Calculated properties

| crystal | space group | case | functional | result |
|---|---|---|---|---|
| Sr2InVO6 | Fm-3m | +0.75% shear strain between [110] and [001] | r2SCAN | avg. NN distance r_NN 2.082 Å; d_min(V–first shell) 1.870 Å; longest V–X distance (X = first-shell neighbor) 1.870 Å |
| TaNbC2 | P-6 | on the lattice of TaNbN2 | PBEsol | avg. NN distance r_NN 2.116 Å; avg. NN distance at the C site (5 neighbors) 2.133 Å |
| ZrMoGeSi3 | Amm2 | on the lattice of WMoGeSi3 | PBEsol | avg. NN distance r_NN 2.608 Å; avg. NN distance at the Zr site (10 neighbors) 2.641 Å |
| ZrHf3O8 | Cmmm | on the lattice of ZrTi3O8 | LDA | avg. NN distance r_NN 1.965 Å; avg. NN distance at the Hf site (6 neighbors) 1.974 Å |
| Sc3Al2N5 | R-3m | -1.5% uniaxial strain along [0001], other dimensions held | PBEsol | avg. NN distance r_NN 2.135 Å; d_min(Al–first shell) 2.079 Å; longest Al–X distance (X = first-shell neighbor) 2.100 Å |
| HfC | P63/mmc | on the lattice of HfN | PBE | avg. NN distance r_NN 2.303 Å; avg. NN distance at the C site (6 neighbors) 2.303 Å |
| Fe5Pt3 | Im-3m | on the lattice of Fe5Ni3 | PBE | avg. NN distance r_NN 2.477 Å; avg. NN distance at the Pt site (8 neighbors) 2.477 Å |
| Ag2SiTe3 | Cc | on the lattice of Ag2GeTe3 | PBEsol | avg. NN distance r_NN 2.610 Å; avg. NN distance at the Si site (4 neighbors) 2.583 Å |
| cobalt aluminide (CoAl) | Pmm2 | -2.25% uniaxial strain along [001], other dimensions held | PBE | avg. NN distance r_NN 2.401 Å; d_min(Al–first shell) 2.357 Å; longest Al–X distance (X = first-shell neighbor) 3.064 Å |
| Ga3Al2As4Sb | R3m | +2.4% biaxial strain in the (0001) plane, other dimensions held | PBEsol | avg. NN distance r_NN 2.494 Å; d_min(Al–first shell) 2.486 Å; longest Al–X distance (X = first-shell neighbor) 2.685 Å |
| GaBP2 | P3m1 | +1% biaxial strain in the (0001) plane, other dimensions held | PBEsol | avg. NN distance r_NN 2.087 Å; d_min(B–first shell) 1.981 Å; longest B–X distance (X = first-shell neighbor) 2.125 Å |
| marcasite FeS2 | Pnnm | +2% biaxial strain in the (001) plane, other dimensions held | PBE | avg. NN distance r_NN 2.263 Å; d_min(S–first shell) 2.263 Å; longest S–X distance (X = first-shell neighbor) 2.311 Å |
| antimony selenide (Sb2Se3) | - | freestanding sheet | PBE | avg. NN distance r_NN 2.855 Å; vertical distance between the top and bottom atoms 6.901 Å; unit cell dimension a 4.063 Å; d_avg (Se site to first-shell neighbours) 2.915 Å |
| scandium nitride (ScN) | P6_3mc | on the lattice of InN | LDA | avg. NN distance r_NN 2.123 Å; avg. NN distance at the Sc site (4 neighbors) 2.136 Å |
| Ba2ZnH6 | I4/mmm | on the lattice of Pb2ZnH6 | PBEsol | avg. NN distance r_NN 2.077 Å; avg. NN distance at the Ba site (8 neighbors) 2.522 Å |
| In3GaP2As2 | P-4m2 | +4.5% shear strain between [100] and [001] | PBE | avg. NN distance r_NN 2.544 Å; d_min(P–first shell) 2.565 Å; longest P–X distance (X = first-shell neighbor) 2.605 Å |
| Sr2SeCl2 | Ibam | on the lattice of Sr2SCl2 | PBE | avg. NN distance r_NN 2.904 Å; avg. NN distance at the Se site (4 neighbors) 2.935 Å |
| KScBr4 | Cmmm | +1.5% shear strain between [001] and [100] | PBE | avg. NN distance r_NN 2.743 Å; d_min(Br–first shell) 2.593 Å; longest Br–X distance (X = first-shell neighbor) 2.744 Å |
| WTi2SnS8 | C2/m | +2% uniaxial strain along [001], other dimensions held | PBE | avg. NN distance r_NN 2.442 Å; d_min(Ti–first shell) 2.429 Å; longest Ti–X distance (X = first-shell neighbor) 2.458 Å |
| Sr3CaSe4 | Cmmm | -2.4% biaxial strain in the (001) plane, other dimensions held | PBE | avg. NN distance r_NN 3.017 Å; d_min(Se–first shell) 2.977 Å; longest Se–X distance (X = first-shell neighbor) 3.125 Å |
| thallium chloride (TlCl) | Fm-3m | +2.25% uniaxial strain along [001], other dimensions held | PBE | avg. NN distance r_NN 3.261 Å; d_min(Tl–first shell) 3.261 Å; longest Tl–X distance (X = first-shell neighbor) 3.334 Å |
| InGaP2 | P-4m2 | on the lattice of InGaAs2 | r2SCAN | avg. NN distance r_NN 2.518 Å; avg. NN distance at the P site (4 neighbors) 2.552 Å |
| CoCl2 | - | sheet, +4% uniaxial strain along a shortest lattice vector, other dimensions held | PBE | avg. NN distance r_NN 2.428 Å; vertical distance between the top and bottom atoms 2.592 Å; d_min(Cl–first shell) 2.428 Å; longest Cl–X distance (X = first-shell neighbor) 2.476 Å |
| CaCdO2 | P4/mmm | +3.6% biaxial strain in the (001) plane, other dimensions held | PBE | avg. NN distance r_NN 2.397 Å; d_min(O–first shell) 2.397 Å; longest O–X distance (X = first-shell neighbor) 2.489 Å |